DFT results

[r²SCAN+U+rVV10] monoclinic Ba2 I6 Mn1 (space group No. 14): abs(C_Q) for Mn = 16.9 MHz, highest nuclear quadrupole resonance frequency of manganese = 4.52 MHz
[r2SCAN] trigonal Al1 F6 Li1 Sr1 (space group No. 163): abs(C_Q) for Sr = 32.5 MHz, highest nuclear quadrupole resonance frequency of strontium = 5.41 MHz, aluminum electric field gradient (V_zz) = 0.009 ×10²¹ V/m², EFG asymmetry parameter η at the Al site = 0.00, abs(C_Q) for Al = 0.030 MHz, highest nuclear quadrupole resonance frequency of aluminum = 0.009 MHz
[r2SCAN] monoclinic Ag1 F6 K1 Rb1 (space group No. 8): abs(C_Q) for K = 0.487 MHz, highest nuclear quadrupole resonance frequency of potassium = 0.249 MHz, silver electric field gradient (V_zz) = -18.2 ×10²¹ V/m², EFG asymmetry parameter η at the Ag site = 0.06
[r2SCAN] La2MnScS5 (space group Cmc21): abs(C_Q) for Sc = 5.98 MHz, highest nuclear quadrupole resonance frequency of scandium = 1.25 MHz
[r²SCAN+rVV10] tetragonal Cl5 Cs2 F1 Tc1 (space group No. 107): abs(C_Q) for Tc = 12.2 MHz, highest nuclear quadrupole resonance frequency of technetium = 2.03 MHz, fluorine electric field gradient (V_zz) = 11.2 ×10²¹ V/m², EFG asymmetry parameter η at the F site = 0.00
[r2SCAN] trigonal Ga2 La1 Ni2 Sc1 (space group No. 164): abs(C_Q) for Sc = 9.53 MHz, highest nuclear quadrupole resonance frequency of scandium = 2.04 MHz, nickel electric field gradient (V_zz) = 5.10 ×10²¹ V/m², EFG asymmetry parameter η at the Ni site = 0.00, abs(C_Q) for Ni = 20.0 MHz, highest nuclear quadrupole resonance frequency of nickel = 10.0 MHz
[r2SCAN] monoclinic Ba2 N1 Ni2 Sn2 (space group No. 12): abs(C_Q) for Ni = 10.5 MHz, highest nuclear quadrupole resonance frequency of nickel = 5.95 MHz, tin electric field gradient (V_zz) = 7.50 ×10²¹ V/m², EFG asymmetry parameter η at the Sn site = 0.36, nitrogen electric field gradient (V_zz) = -1.66 ×10²¹ V/m², EFG asymmetry parameter η at the N site = 0.38
[r2SCAN] tetragonal Mg1 Rh1 Sr1 (space group No. 129): abs(C_Q) for Mg = 0.522 MHz, highest nuclear quadrupole resonance frequency of magnesium = 0.156 MHz, rhodium electric field gradient (V_zz) = -1.74 ×10²¹ V/m², EFG asymmetry parameter η at the Rh site = 0.00
[r2SCAN] tetragonal As1 F1 Mn1 Sr1 (space group No. 129): abs(C_Q) for Mn = 15.2 MHz, highest nuclear quadrupole resonance frequency of manganese = 4.55 MHz, arsenic electric field gradient (V_zz) = -3.12 ×10²¹ V/m², EFG asymmetry parameter η at the As site = 0.00, abs(C_Q) for As = 23.5 MHz, highest nuclear quadrupole resonance frequency of arsenic = 11.7 MHz
[r2SCAN] rhombohedral La6 Pd1 Pt2 Ru1 (space group No. 146): abs(C_Q) for Pd = 101 MHz, highest nuclear quadrupole resonance frequency of palladium = 30.2 MHz
[r2SCAN] tetragonal Cu1 Mg1 P4 Si2 (space group No. 82): abs(C_Q) for Cu = 3.11 MHz, highest nuclear quadrupole resonance frequency of copper = 1.55 MHz, phosphorus electric field gradient (V_zz) = -5.59 ×10²¹ V/m², EFG asymmetry parameter η at the P site = 0.92
[r2SCAN] tetragonal Al1 Au1 Ba1 (space group No. 129): abs(C_Q) for Al = 2.40 MHz, highest nuclear quadrupole resonance frequency of aluminum = 0.719 MHz